Calculated properties

r2SCAN meta-GGA run on ZnInGaO4 in R3m, interstitial F finished: nearest-neighbour distance dNN of F (neighbour: Ga), charge 0 = 1.93 angstrom, nearest-neighbour distance dNN of F (neighbour: Ga), charge -1 = 2.00 angstrom
r2SCAN+rVV10 run on GaF3(s) in R-3c, etch reaction GaF3(s) + 3 CH4(g) → Ga(CH3)3(g) + 3 HF(g) finished: ΔE_rxn per atom removed (overall reaction) = 5.96 eV
transition-state theory on r2SCAN+rVV10 with RPBE's prefactor run on a single Cu adatom on Co(0001) with Cr in a quarter of its top layer (remark: not checked against measurements; the added element's arrangement is assumed) finished: Γ_hop per path in the easiest direction at 25 °C = 14000 s⁻¹, Γ_hop per path in the easiest direction at 100 °C = 610000 s⁻¹, Γ_hop per path in the easiest direction at 250 °C = 4.5e+07 s⁻¹, Γ_hop per path in the easiest direction at 400 °C = 4.9e+08 s⁻¹
HSE06 hybrid DFT run on m-HfO2, carbon-for-oxygen substitution paired with a magnesium-for-hafnium substitution, ground-state structure at each charge state q (remark: the supercell may bias an open shell's anisotropy; not checked against measurements) finished: E_f(strained) − E_f(unstrained) for q = +1 at EF = E_VBM, hydrostatic ΔV/V0 = -1.5% = -21 meV, change in defect formation energy at -2% biaxial strain in the (001) plane for charge state +1, with the Fermi level at the VBM = -97 meV, ΔEf (q = +1, EF = E_VBM) at -1% strain under uniaxial stress along [100] = 47 meV, ΔEf (q = +1, EF = E_VBM) at +1% strain under uniaxial stress along [100] = -50 meV